Calculated properties

Task: estimate the DFT-r2SCAN result for Ba13Au14Sb14 (P-3, trigonal).
Answer: magnetic moment 0.0 Bohr magnetons per atom

Task: estimate the rev-vdW-DF2 result for TaRhTe2 (Pmna, orthorhombic).
Answer: D_calc 9.43 g/cm^3, energy relative to competing phases 86 meV atom⁻¹ and N(EF) 0.63 per eV per atom

Q: What does DFT-r2SCAN give for ordered Ga1.5Al0.5O3 (Ia-3, cubic)?
A: The enthalpy of formation is -2.4 eV per atom.

Q: What does DFT-HSE06 give for pyrochlore Bi2Pt2O7?
A: The theoretical minimum direct band gap is 2.24 eV.

Q: What does DFT-r2SCAN give for TiHg (P4/nmm)?
A: The largest local moment is 0.65 μ_B, the saturation magnetization is 0.00 T, the magnitude of the spin polarization at the Fermi level is 0.00 % and the energy by which FM order is favored over the best competing order is -10 meV per magnetic atom.

Task: estimate the DFT-r2SCAN result for Au8Ge7P9 (Pc).
Answer: theoretical energy band gap 0.0 eV

Task: estimate the r2SCAN+rVV10 result for the (010) surface plane of MgGa2I8 (C2/m, monoclinic).
Answer: γ_surf 0.1 J m⁻²

Task: estimate the DFT-HSE06 result for Cs3K(TeO3)2 (P-3, trigonal).
Answer: theoretical minimum direct band gap 4.91 eV

Q: What does r2SCAN+rVV10 give for BaCuP (P213)?
A: The cell volume per atom is 23 Å³/atom.

Task: estimate the DFT-r2SCAN result for the (112) surface plane of Sc2ZrTaOs4 (P4/mmm, tetragonal).
Answer: WF 4.4 eV

Q: What does DFT-r2SCAN give for RhZr7Sn15WO48 (P1, triclinic)?
A: The D_calc is 6.53 g/cm^3 and the cohesive energy is 5.58 eV per atom.

Q: What does r2SCAN+rVV10 give for Na2PtAs2 (Cmcm, orthorhombic)?
A: The enthalpy of formation is -0.4 eV per atom.

Q: What does DFT-HSE06 give for Mg4Hf7N12 (C2, monoclinic)?
A: The cell volume per atom is 12 Å³/atom.

Q: What does DFT-HSE06 give for Ba2Ge3SiO10 (P21, monoclinic) (carriers: electrons)?
A: The smallest HSE06 direct gap between the first and second conduction bands near the band edge (up to 5 eV) is 0.65 eV.

Q: What does DFT-HSE06 give for Ba7Cu8AuSi16O48 (P1, triclinic)?
A: The enthalpy of formation is -2.5 eV per atom.

Q: What does RPBE give for the (10-11) surface plane of K2PtAu3 (R-3m, rhombohedral)?
A: The RPBE E_ads(O2, molecular) is -0.70 eV.

Task: estimate the DFT-r2SCAN result for CaMgAl (Imma, orthorhombic).
Answer: magnetic moment 0.0 Bohr magnetons per atom

Q: What does DFT-r2SCAN give for LiMgHf2B5 (R3m, rhombohedral)?
A: The elongation ratio of the Wulff shape is 1, the flatness of the minimum-surface-energy crystal shape is 6.54, the fractional area of the dominant set of symmetry-equivalent faces on the Wulff polyhedron is 75 %, the average surface energy of the equilibrium crystal shape is 0.89 J m⁻², the formation energy at a particle size of 5 nm is -0.605 eV per atom and the Wadell sphericity of the Wulff polyhedron is 0.55.

Task: estimate the DFT-r2SCAN result for GaSi6P (R3m, rhombohedral).
Answer: magnetic moment 0.0 Bohr magnetons per atom

Task: estimate the DFT-r2SCAN result for BaIrZn (P63/mmc, hexagonal).
Answer: theoretical energy band gap 0.0 eV

Task: estimate the DFT-PBEsol result for a dilute solid solution of tin in Cu24Al7Sn (Fm-3m, cubic).
Answer: dopant solution energy 0.43 eV, E_sol(dopant) at the solubility limit 0.46 eV, change in supercell volume induced by a single dopant atom 7.6 Å^3 and vacancy–solute binding energy Eb 0.08 eV

Q: What does DFT-HSE06 give for ZnBeF4 (P3121, trigonal)?
A: The theoretical energy band gap is 8.0 eV.

Q: What does DFT-r2SCAN give for the (001) surface plane of Sr15Co2Sc2Ti6O35 (P-1, triclinic)?
A: The E_ads of intact CH4 with the calculation's own functional is -0.15 eV.

Q: What does r2SCAN+rVV10 give for Cs2NaAs (P63/mmc)?
A: The magnetic moment is 0.0 Bohr magnetons per atom.

Q: What does DFT-r2SCAN give for the (101) surface plane of Ti4Os5Ge (C2/m, monoclinic)?
A: The γ_surf is 2.9 J m⁻².

Q: What does r2SCAN+rVV10 give for the (210) surface plane of Mg2SnSiN4 (Pc, monoclinic) (remark: may be polar)?
A: The γ_surf is 2.1 J m⁻².

Q: What does BEEF-vdW, on RPBE's structures give for the (0001) surface plane of Ti2P3 (R-3m, rhombohedral) (slab: large)?
A: The CO adsorption energy (BEEF-vdW) is -0.62 eV.

Task: estimate the DFT-HSE06 result for NaNb3Mo2O14 (R32, rhombohedral).
Answer: enthalpy of formation -2.3 eV per atom

Q: What does DFT-r2SCAN give for Fe3Rh2Al (P4/mmm, tetragonal)?
A: The cell volume per atom is 13 Å³/atom.

Task: estimate the r2SCAN+rVV10 result for the (010) surface plane of Ac2AgS (Cmcm, orthorhombic).
Answer: γ_surf 0.8 J m⁻²

Q: What does r2SCAN+rVV10 give for Mo2Te3 (C2/m, monoclinic)?
A: The enthalpy of formation is -0.2 eV per atom.

Task: estimate the DFT-r2SCAN result for the (100) surface plane of MgHgSi2P4 (I-4, tetragonal).
Answer: γ_surf 1.0 J m⁻²